| formula | method | remark | work of separation [J/m^2] |
|---|---|---|---|
| tetragonal WSi2(001)/orthorhombic Sc2S3(001) junction | r²SCAN+rVV10 | this method failed a lab check: work of separation | 1.06 |